Computed values

crystal; space group; case; method; remark; result
SiO2/Si(110) interface; -; "Si atom (bonded to 4 Si at 2.34 to 2.37 Å; 3.8 Å from the defect's centre; 6.5 Å into the Si from the other interface) at a Si vacancy (charge 0; 8.6 Å into the Si from the interface) in a stack"; PBEsol ΔSCF on HSE06 geometries; "atoms' shifts narrowly missed their lab check; one small model of the interface; the frozen core made Si's shifts 12% too large in test molecules"; "core-level Si 2p binding-energy shift (relative to the mean line inside the Si without the defect) -0.09 eV; initial-state part of the Si 2p shift (relative to the mean line inside the Si without the defect) -0.04 eV; final-state (screening) part of the Si 2p shift (relative to the mean line inside the Si without the defect) -0.05 eV"
Si3N4 on the polar faces of Al0.25Ga0.75N; -; "Si atom (bonded to 3 N at 1.73 to 1.78 Å and 1 Si at 2.44 Å; 1.4 Å from the defect's centre; 4.8 Å into the amorphous Si3N4 from the interface at the N face (000-1) of Al0.25Ga0.75N) at an N vacancy (charge +1; 5.3 Å into the amorphous Si3N4 from the interface at the N face (000-1) of Al0.25Ga0.75N) in a stack"; r2SCAN ΔSCF on HSE06 geometries; "atoms' shifts narrowly missed their lab check; one small model of the interface; includes a wider rearrangement of the stack; the frozen core made Si's shifts 12% too large in test molecules"; core-level Si 2p binding-energy shift (relative to the mean line inside the amorphous Si3N4 without the defect) -0.67 eV
model of the nitrided SiO2–4H-SiC(11-20) interface; -; "Si atom (bonded to 4 C at 1.88 to 1.90 Å; 4.2 Å from the defect's centre; 6.8 Å into the 4H-SiC from the other interface) at interstitial H (charge +1; 7.3 Å into the 4H-SiC from the interface) in a stack"; r2SCAN ΔSCF on HSE06 geometries; "atoms' shifts narrowly missed their lab check; one small model of the interface; the frozen core made Si's shifts 12% too large in test molecules"; core-level Si 2p binding-energy shift (relative to the mean line inside the 4H-SiC without the defect) 0.40 eV
monoclinic hafnia; -; Ca_{Hf}–Si_{Hf} pair, charge -2, atom: Si with 4 O at 1.62 to 1.72 Å, part of the defect; HSE06 ΔSCF on r2SCAN geometries; "such values missed their lab check; the frozen core may make Si's shifts 10 to 20% too large"; core-level Si 2p binding-energy shift (relative to Si on Hf's site at charge 0) -0.72 eV
β-Si3N4; P63/m; Hf on Si's site next to Si on N's site, charge +3, on the N site with 3 Si at 1.73 to 1.74 Å, atom: Si with 3 N at 1.72 to 1.81 Å, 1.7 Å from the defect; r2SCAN ΔSCF; "such values missed their lab check; the frozen core may make Si's shifts 10 to 20% too large"; "core-level Si 2p binding-energy shift (relative to the perfect crystal) 0.16 eV; initial-state part of the Si 2p shift (relative to the perfect crystal) 0.68 eV; final-state (screening) part of the Si 2p shift (relative to the perfect crystal) -0.52 eV"
4H-silicon carbide; -; F_{C}–Si_{C} pair, 4H polytype, charge +1, on the C site with 4 Si at 1.89 Å, atom: Si with 4 Si at 2.17 to 2.21 Å, part of the defect; HSE06 ΔSCF on r2SCAN geometries; "such values missed their lab check; the frozen core may make Si's shifts 10 to 20% too large"; core-level Si 2p binding-energy shift (relative to the mean over Si's sites in the perfect crystal) -2.37 eV
Si3N4/Si(001) interface; -; "Si atom (bonded to 4 Si at 2.35 to 2.38 Å; 3.8 Å from the defect's centre; 9.3 Å into the Si from the interface) at a Si vacancy (charge 0; 9.3 Å into the Si from the interface) in a stack"; HSE06 ΔSCF; "atoms' shifts narrowly missed their lab check; one small model of the interface; the frozen core made Si's shifts 12% too large in test molecules"; core-level Si 2p binding-energy shift (relative to the mean line inside the Si without the defect) -0.12 eV
layer of (001)-oriented m-HfO2 with an amorphous SiO2 underlayer; -; "Si atom (bonded to 4 O at 1.61 to 1.65 Å; 2.6 Å from the defect's centre; 1.2 Å into the amorphous SiO2 from the interface) at an O vacancy (charge +2; 0.6 Å into the amorphous SiO2 from the interface) in a stack"; HSE06 ΔSCF; "atoms' shifts narrowly missed their lab check; one small model of the interface; the frozen core made Si's shifts 12% too large in test molecules"; core-level Si 2p binding-energy shift (relative to the same atom without the defect) 1.47 eV
Si0.5Ge0.5 grown pseudomorphically on Si(001); -; "Si atom (bonded to 3 Si at 2.34 to 2.48 Å; 2.0 Å from the defect's centre; 7.7 Å into the Si0.5Ge0.5 from the other interface) at a Ge vacancy (charge 0; 7.8 Å into the Si0.5Ge0.5 from the interface) in a stack"; HSE06 ΔSCF; "atoms' shifts narrowly missed their lab check; one small model of the interface; the frozen core made Si's shifts 12% too large in test molecules"; core-level Si 2p binding-energy shift (relative to the mean line inside the Si0.5Ge0.5 without the defect) -0.01 eV
Si4O5N2/Si(001) interface; -; "Si atom (bonded to 2 O at 1.63 Å and 2 Si at 2.32 to 2.36 Å; bonded to the added O; 1.1 Å into the Si from the interface) at a regular Si-Si bond with added O (charge 0; 0.9 Å into the Si from the interface) in a stack"; HSE06 ΔSCF; "atoms' shifts narrowly missed their lab check; one small model of the interface; the frozen core made Si's shifts 12% too large in test molecules"; core-level Si 2p binding-energy shift (relative to the same atom without the defect) 0.57 eV
Si3N4/GaN system (polar GaN orientations); -; "Si atom (bonded to 4 N at 1.72 to 1.82 Å; 3.0 Å from the defect's centre; 4.1 Å into the amorphous Si3N4 from the interface at the Ga face (0001) of GaN) at an N vacancy (charge +3; 5.1 Å into the amorphous Si3N4 from the interface at the Ga face (0001) of GaN) in a stack"; HSE06 ΔSCF; "atoms' shifts narrowly missed their lab check; one small model of the interface; includes a wider rearrangement of the stack; a lower structure may be missing; the frozen core made Si's shifts 12% too large in test molecules"; core-level Si 2p binding-energy shift (relative to the mean line inside the amorphous Si3N4 without the defect) 1.34 eV
zincblende gallium arsenide; F-43m, #216; Si_{As}–Si_{Ga} pair, charge 0, atom: Si with 1 Si at 2.34 Å and 3 As at 2.40 to 2.41 Å, part of the defect; HSE06 ΔSCF on r2SCAN geometries; "such values missed their lab check; one k-point can split like atoms by about 0.3 eV; the frozen core may make Si's shifts 10 to 20% too large"; core-level Si 2p binding-energy shift (relative to Si on Ga's site at charge +1) -0.66 eV
atomistic model 2 of the all-amorphous SiO2-on-InGaZnO4 stack; -; "Si atom (bonded to 3 O at 1.61 to 1.62 Å and 1 N at 1.69 Å; bonded to the added N; 5.2 Å into the amorphous SiO2 from the other interface) at an O vacancy with added NH (charge 0; 6.3 Å into the amorphous SiO2 from the interface) in a stack"; HSE06 ΔSCF; "atoms' shifts narrowly missed their lab check; one small model of the interface; the frozen core made Si's shifts 12% too large in test molecules"; core-level Si 2p binding-energy shift (relative to the same atom without the defect) -0.42 eV
pseudomorphic Si0.75Ge0.25 on Si(001); -; "Si atom (bonded to 3 Si at 2.35 Å and 1 Ge at 2.39 Å; 2.4 Å from the defect's centre; 7.6 Å into the Si0.75Ge0.25 from the other interface) at interstitial H (charge -1; 7.8 Å into the Si0.75Ge0.25 from the interface) in a stack"; r2SCAN ΔSCF on HSE06 geometries; "atoms' shifts narrowly missed their lab check; one small model of the interface; the frozen core made Si's shifts 12% too large in test molecules"; core-level Si 2p binding-energy shift (relative to the mean line inside the Si0.75Ge0.25 without the defect) -0.32 eV
SiO2 on (001)-oriented Si0.5Ge0.5 strained to match the silicon lattice; -; "Si atom (bonded to 1 O at 1.66 Å, 2 Si at 2.36 to 2.61 Å and 1 Ge at 2.40 Å; 1.4 Å from the defect's centre; 0.8 Å into the Si0.5Ge0.5 from the interface) at an O vacancy (charge 0; 0.4 Å into the Si0.5Ge0.5 from the interface) in a stack"; PBEsol ΔSCF on HSE06 geometries; "atoms' shifts narrowly missed their lab check; one small model of the interface; the alloy is an ordered stand-in; the frozen core made Si's shifts 12% too large in test molecules"; "core-level Si 2p binding-energy shift (relative to the mean line inside the Si0.5Ge0.5 without the defect) 1.02 eV; initial-state part of the Si 2p shift (relative to the mean line inside the Si0.5Ge0.5 without the defect) 0.82 eV; final-state (screening) part of the Si 2p shift (relative to the mean line inside the Si0.5Ge0.5 without the defect) 0.20 eV"
diamond-cubic Ge; Fd-3m; Bi on Ge's site next to Si on Ge's site, at the measured lattice, charge +1, atom: Si with 3 Ge at 2.39 Å and 1 Bi at 2.64 Å, part of the defect; r2SCAN ΔSCF; "such values missed their lab check; one k-point can split like atoms by about 0.3 eV; the frozen core may make Si's shifts 10 to 20% too large"; "core-level Si 2p binding-energy shift (relative to Si on Ge's site at charge 0) 0.34 eV; initial-state part of the Si 2p shift (relative to Si on Ge's site at charge 0) 0.39 eV; final-state (screening) part of the Si 2p shift (relative to Si on Ge's site at charge 0) -0.05 eV"
amorphous Al2O3/amorphous SiO2 heterostructure; -; "Si atom (bonded to 4 O at 1.59 to 1.64 Å; bonded to the added O; 1.8 Å into the amorphous SiO2 from the interface) at interstitial O (charge 0; 0.4 Å into the amorphous SiO2 from the interface) in a stack"; PBEsol ΔSCF on HSE06 geometries; "atoms' shifts narrowly missed their lab check; one small model of the interface; includes a wider rearrangement of the stack; atoms move off their sites; a lower structure may be missing; the frozen core made Si's shifts 12% too large in test molecules"; "core-level Si 2p binding-energy shift (relative to the same atom without the defect) 0.30 eV; initial-state part of the Si 2p shift (relative to the same atom without the defect) 0.32 eV; final-state (screening) part of the Si 2p shift (relative to the same atom without the defect) -0.02 eV"
SiO2 on (001)-oriented Si0.75Ge0.25 strained to match the silicon lattice; -; "Si atom (bonded to 3 Si at 2.32 to 2.37 Å and 1 Ge at 2.41 Å; 3.9 Å from the defect's centre; 6.3 Å into the Si0.75Ge0.25 from the interface) at a Ge vacancy (charge -2; 6.3 Å into the Si0.75Ge0.25 from the interface) in a stack"; r2SCAN ΔSCF on HSE06 geometries; "atoms' shifts narrowly missed their lab check; one small model of the interface; the alloy is an ordered stand-in; the frozen core made Si's shifts 12% too large in test molecules"; core-level Si 2p binding-energy shift (relative to the mean line inside the Si0.75Ge0.25 without the defect) -0.83 eV
HfO2 on SiO2/Si(001); -; "Si atom (bonded to 3 Si at 2.34 to 2.40 Å and 1 Al at 2.38 Å; bonded to the added Al; 1.7 Å into the Si from the Si/SiO2 interface at the channel's upper face) at a Si dangling bond (backed by two Si and one O) with Al in place of the Si (charge 0; 0.7 Å into the Si from the Si/SiO2 interface at the channel's upper face) in a stack"; r2SCAN ΔSCF on HSE06 geometries; "atoms' shifts narrowly missed their lab check; one small model of the interface; the frozen core made Si's shifts 12% too large in test molecules"; core-level Si 2p binding-energy shift (relative to the same atom without the defect) -0.26 eV
sinoite (disilicon dinitride oxide); -; point defect Cu_{Si}, charge -3, atom: Si with 1 O at 1.55 Å and 3 N at 1.77 to 1.78 Å, 3.1 Å from the defect; r2SCAN ΔSCF; "such values missed their lab check; the frozen core may make Si's shifts 10 to 20% too large"; "core-level Si 2p binding-energy shift (relative to the perfect crystal) -2.82 eV; initial-state part of the Si 2p shift (relative to the perfect crystal) -2.74 eV; final-state (screening) part of the Si 2p shift (relative to the perfect crystal) -0.08 eV"
HfO2/SiO2 on Si0.75Ge0.25(001) strained to Si; -; "Si atom (bonded to 1 O at 1.62 Å, 1 F at 1.64 Å and 2 Si at 2.34 to 2.38 Å; bonded to the added F; 0.4 Å into the Si0.75Ge0.25 from the Si0.75Ge0.25/SiO2 interface at the channel's upper face) at an O vacancy with added 2 F (charge 0; 0.2 Å into the Si0.75Ge0.25 from the Si0.75Ge0.25/SiO2 interface at the channel's upper face) in a stack"; PBEsol ΔSCF on HSE06 geometries; "atoms' shifts narrowly missed their lab check; one small model of the interface; the alloy is an ordered stand-in; the frozen core made Si's shifts 12% too large in test molecules"; "core-level Si 2p binding-energy shift (relative to the mean line inside the Si0.75Ge0.25 without the defect) 2.02 eV; initial-state part of the Si 2p shift (relative to the mean line inside the Si0.75Ge0.25 without the defect) 1.32 eV; final-state (screening) part of the Si 2p shift (relative to the mean line inside the Si0.75Ge0.25 without the defect) 0.70 eV"
orthorhombic Hf0.5Zr0.5O2(100) film on an amorphous SiO2 substrate; -; "Si atom (bonded to 4 O at 1.58 to 1.70 Å; 4.7 Å from the defect's centre; 1.0 Å into the amorphous SiO2 from the interface) at an O vacancy with added 2 H (charge +4; 0.4 Å into the amorphous SiO2 from the interface) in a stack"; PBEsol ΔSCF on HSE06 geometries; "atoms' shifts narrowly missed their lab check; one small model of the interface; the alloy is an ordered stand-in; the passivant doesn't stay bonded at the defect; the frozen core made Si's shifts 12% too large in test molecules"; "core-level Si 2p binding-energy shift (relative to the mean line inside the amorphous SiO2 without the defect) 0.83 eV; initial-state part of the Si 2p shift (relative to the mean line inside the amorphous SiO2 without the defect) 1.26 eV; final-state (screening) part of the Si 2p shift (relative to the mean line inside the amorphous SiO2 without the defect) -0.43 eV"
CuAu-type InGaAs2; -; Be_{Ga}–Si_{In} pair, In and Ga in alternate (001) planes (the real alloy is mostly random), charge 0, atom: Si with 4 As at 2.40 to 2.42 Å, part of the defect; PBEsol ΔSCF on r2SCAN geometries; "such values missed their lab check; one k-point can split like atoms by about 0.3 eV; the frozen core may make Si's shifts 10 to 20% too large"; core-level Si 2p binding-energy shift (relative to Si on Ga's site at charge +1) -0.31 eV
hexagonal lanthana; -; N_{O}–Si_{La} pair, charge 0, on the O site with 4 La at 2.37 to 2.45 Å, atom: Si with 3 O at 1.68 to 1.71 Å, 1 N at 1.71 Å and 1 La at 3.19 Å, part of the defect; PBEsol ΔSCF on r2SCAN geometries; "such values missed their lab check; the frozen core may make Si's shifts 10 to 20% too large"; core-level Si 2p binding-energy shift (relative to Si on La's site at charge +1) -0.67 eV